{"compound": "4H-SiC", "space_group": "P63mc", "system": "B on C's site next to Cl on C's site, 4H polytype, charge -1, C1 symmetry", "method": "RPBE at r²SCAN's lattice", "mean distance from B to 4 Si neighbours (for the defect's B) [Å]": 1.896}
{"compound": "SiO2(101) (α-cristobalite, 4.9 single silanols/nm²)", "system": "band of the antisymmetric Hf-Cl stretch of Cl bonded to Hf (mixed with the skeletal bend at Hf bonded to two Cl and three O; 2 modes per cell) at the reacting site after the step O-HfCl3* + iPrOH → O-HfCl2(OiPr)* + HCl (earlier: HfCl4 binds at O-H and loses Cl as HCl), 1.6 nm² supercell", "method": "rev-vdW-DF2", "remark": "such values missed their lab check in r2SCAN+rVV10; the product may have lower forms; less sure, as it couples to atoms that were held", "harmonic wavenumber (intensity-weighted mean) [cm-1]": 334}
{"compound": "Cl substituting for N at the (11-21) twin boundary in WC-type TaN", "system": "substituting for N 1.5 Å from the boundary plane, one solute atom per 0.66 nm²", "method": "DFT (r2SCAN)", "remark": "not checked against measurements", "segregation energy from a substitutional site in bulk TaN (negative if bound) [eV]": -1.51}
{"compound": "interstitial S in the subsurface of Si-terminated TaSi2(10-12)", "system": "S areal density 1.0 nm⁻², energetically preferred site between 2.15 and 4.3 Å deep", "method": "rev-vdW-DF2", "remark": "this method missed its lab check on pure metals; a host atom moved far off its site; metastable, as a structure with a displaced host atom lies over 1 eV lower", "absorption energy (S taken from gaseous H2S minus H2, negative if exothermic) [eV]": 4.16, "energy relative to S on the surface [eV]": 6.42}
{"compound": "monoclinic ZrO2", "space_group": "P21/c", "system": "C on O's site next to Ti on Zr's site, charge +1, spin 1/2, on the O site with 3 Zr at a mean 2.09 Å, about C1 symmetry, nucleus: Zr with 7 O at 2.03 to 2.38 Å, 3.16 Å from the atom with the most spin", "method": "DD-PBE0 on HSE06 geometries", "remark": "not checked against measurements; this charge is never the stable one", "quadrupole coupling eQVzz/h of ⁹¹Zr [MHz]": -42.4}
{"compound": "rearranged form of bare monoclinic HfO2(001), then modified (O replaced by 2 Cl: 2.8 per nm²)", "system": "recoil ejection of Hf from the surface, kick along the outward normal to the Hf atom, which has 4 Hf-O and 2 Hf-Cl bonds to the surface and lies 3.39 Å below the highest atom, 1.06 nm² cell at 0 K, one trajectory after a recoil of 15.22 eV, the departing fragment being the kicked atoms with any ligands that hung on them, less any that have broken away", "method": "r²SCAN molecular dynamics", "remark": "may be off, as the trajectory didn't conserve energy well", "kinetic energy of the departing fragment along the normal (at 14.43 fs) [eV]": 12.57, "kinetic energy of the departing fragment along the normal (at 27.44 fs) [eV]": 8.91, "kinetic energy of the departing fragment along the normal (at 45.32 fs) [eV]": 5.72, "kinetic energy of the departing fragment along the normal (at 69.32 fs) [eV]": 3.69, "kinetic energy of the departing fragment along the normal (at 96.31 fs) [eV]": 2.36, "kinetic energy of the departing fragment along the normal (at 135.31 fs) [eV]": 0.88}
{"compound": "gas-phase dissociative ionization e⁻ + MoO2H(iPr-amd) → Mo(O)H(iPr-amd) + O⁺ + 2 e⁻", "system": "iPr-amd: N,N'-diisopropylacetamidinato", "method": "B2GP-PLYP-D3(BJ)//ωB97X-D3(BJ)", "remark": "not checked against measurements; a ground state's spin is unsure", "thermochemical threshold energy at 0 K [eV]": 20.31}
{"compound": "breaking of the Zn-Te bond in a cluster model of ZnTe, Zn(OH)(H2O)2-TeH, on reaction with H3PO4 in the aqueous phase", "system": "3 additional explicit water molecules, 1 M etchant, pathway in which the metal first binds the incoming group", "method": "PBE0-D3(BJ)/SMD//B3LYP-D4", "remark": "this method missed its lab check; the metal has fewer neighbors than in many solids, so may react far more easily than its film; the metal may hold too few waters; ωB97M-V's barriers on metals are below measured ones", "Gibbs energy barrier at 25 °C (largest rise from the reactants or any minimum reached first) [kJ/mol]": 46.8, "log10 of the Eyring rate per bond in s⁻¹ (25 °C, 1 mol/L of etchant)": 4.6}
{"compound": "Al3Sc", "space_group": "Pm-3m", "system": "L12 structure, under a constant hydrostatic tension of 2 GPa, in tension along [100], other stresses relaxed, stress and strain counted from the hydrostatic state", "method": "DFT (r2SCAN)", "remark": "past the first instability in r2SCAN", "transverse strain (along [010], at 12.5% tensile strain) [%]": -1.6, "transverse strain (along [010], at 15% tensile strain) [%]": -1.9, "transverse strain (along [010], at 17.5% tensile strain) [%]": -2.2, "transverse strain (along [010], at 20% tensile strain) [%]": -2.4, "transverse strain (along [010], at 22.5% tensile strain) [%]": -2.5, "transverse strain (along [010], at 25% tensile strain) [%]": -2.7}
{"compound": "the reaction C2H2* → 2 CH* on Al-terminated Ni2Al3(10-11)", "method": "r²SCAN+rVV10//rev-vdW-DF2", "remark": "not checked against measurements", "reaction energy (each species adsorbed separately) [eV]": -1.81}
{"compound": "MoSi2", "space_group": "I4/mmm", "system": "point defect Ga_{Mo}", "method": "PBEsol on r²SCAN geometries", "remark": "not checked against measurements; may not be converged with the cell's size", "solution energy (against bulk Ga and bulk Mo) [eV]": 4.42}
{"compound": "amorphous InGaZnO4 of low density (5.53 g/cm³)", "system": "Zn atom (neighbours O at 1.87, 1.94, 2.09 and 2.10 Å; nearest metal Zn at 2.85 Å; 2.52 Å from the defect) at interstitial H (charge +1; as a hydroxyl; nearest metals Ga at 2.3 Å, Zn at 2.4 Å, Zn at 2.5 Å, Zn at 2.5 Å and Ga at 2.9 Å)", "method": "DFT (r2SCAN)", "remark": "such values missed their lab check; a learned potential made the glass", "quadrupole coupling C_Q of ⁶⁷Zn [MHz]": -35.6, "field-gradient asymmetry η": 0.40}